Within PET-OMAD-S (machine-learned potential), In₇PAs₂Sb₄ (space group R3m) is found to have a shear modulus (Hill average) of 20.47 GPa, a Young's modulus (Hill average) of 53.50 GPa, an elastic constant C11 of 77.13 GPa, an elastic constant C12 of 31.79 GPa, an elastic constant C13 of 28.46 GPa and an elastic constant C33 of 84.34 GPa.
Within PET-OMAD-S (machine-learned potential), RbRhS₂ (space group R3m) is found to have a shear modulus (Hill average) of 35.20 GPa, a Young's modulus (Hill average) of 90.44 GPa, an elastic constant C11 of 130.4 GPa, an elastic constant C12 of 53.27 GPa, an elastic constant C13 of 40.97 GPa and an elastic constant C33 of 105.0 GPa.
MgRh₄Al₃ (space group Cmmm) was studied in PET-OMAD-S (machine-learned potential), where its shear modulus (Hill average) equals 97.75 GPa, its Young's modulus (Hill average) equals 247.0 GPa, its Poisson's ratio (Hill average) equals 0.263, its longitudinal speed of sound in a polycrystal equals 6.166 km/s, its transverse speed of sound in a polycrystal equals 3.495 km/s and its elastic Debye temperature equals 487.0 K.
PbZn₃Se₃Te (space group Imm2) was studied in PET-OMAD-S (machine-learned potential), where its shear modulus (Hill average) equals 13.87 GPa, its Young's modulus (Hill average) equals 36.98 GPa, its Poisson's ratio (Hill average) equals 0.333, its longitudinal speed of sound in a polycrystal equals 3.007 km/s, its transverse speed of sound in a polycrystal equals 1.505 km/s and its elastic Debye temperature equals 169.6 K.
Mn₃Ag₅ (space group P2/m) was studied in MACE-MPA-0 (machine-learned potential), where its shear modulus (Hill average) equals 28.63 GPa, its Young's modulus (Hill average) equals 77.46 GPa, its highest zone-centre vibration of the computed cell equals 184.9 cm⁻¹, its Poisson's ratio (Hill average) equals 0.353, its longitudinal speed of sound in a polycrystal equals 3.827 km/s and its transverse speed of sound in a polycrystal equals 1.826 km/s.
Within GGA-PBEsol, PbSiOSe₂ (space group P2₁2₁2₁) is found to have a shear modulus (Hill average) of 14.57 GPa, a Young's modulus (Hill average) of 38.19 GPa, a Poisson's ratio (Hill average) of 0.311, a longitudinal speed of sound in a polycrystal of 3.087 km/s and a transverse speed of sound in a polycrystal of 1.617 km/s.
CoIrAl₂Cu₂ (space group C2/m) was studied in MACE-MPA-0 (machine-learned potential), where its shear modulus (Hill average) equals 62.32 GPa, its Young's modulus (Hill average) equals 165.3 GPa, its Poisson's ratio (Hill average) equals 0.326, its longitudinal speed of sound in a polycrystal equals 5.086 km/s, its transverse speed of sound in a polycrystal equals 2.582 km/s and its elastic Debye temperature equals 368.4 K.
Within EAM (force field), Co₃PtAl₂ (space group Cm) (remark: doubtful: it relaxed to a cell whose proportions differ from the given one's by over 8%) is found to have a shear modulus (Hill average) of 48.05 GPa, a Young's modulus (Hill average) of 130.4 GPa, a Poisson's ratio (Hill average) of 0.357, a longitudinal speed of sound in a polycrystal of 4.922 km/s, a transverse speed of sound in a polycrystal of 2.322 km/s and an elastic Debye temperature of 329.0 K.
In₂PSb (space group Pmc2₁) was studied in PET-MAD-S 1.6 (machine-learned potential), where its shear modulus (Hill average) equals 22.69 GPa, its Young's modulus (Hill average) equals 59.48 GPa, its Poisson's ratio (Hill average) equals 0.311, its Vickers hardness (empirical estimate) equals 3.426 GPa, its longitudinal speed of sound in a polycrystal equals 3.954 km/s and its transverse speed of sound in a polycrystal equals 2.071 km/s.
Within PET-MAD-S 1.6 (machine-learned potential), CaYPd₂Sn₂ (space group P3̄m1) is found to have a shear modulus (Hill average) of 34.47 GPa, a Young's modulus (Hill average) of 86.82 GPa, an elastic constant C11 of 157.9 GPa, an elastic constant C12 of 77.72 GPa, an elastic constant C13 of 28.06 GPa and an elastic constant C33 of 55.83 GPa.
Within SevenNet-l3i5 (machine-learned potential), LuSb₂O₄Cl (space group P4/mmm) is found to have a shear modulus (Hill average) of 39.37 GPa, a Young's modulus (Hill average) of 101.9 GPa, an elastic constant C11 of 186.1 GPa, an elastic constant C12 of 108.2 GPa, an elastic constant C13 of 35.20 GPa and an elastic constant C33 of 92.64 GPa.
CuAg₃ (space group Pm3̄m) was studied in PET-OMat-S (machine-learned potential), where its shear modulus (Hill average) equals 25.18 GPa, its Young's modulus (Hill average) equals 69.44 GPa, its elastic constant C11 equals 112.2 GPa, its elastic constant C12 equals 86.99 GPa, its elastic constant C44 equals 39.85 GPa and its Poisson's ratio (Hill average) equals 0.379.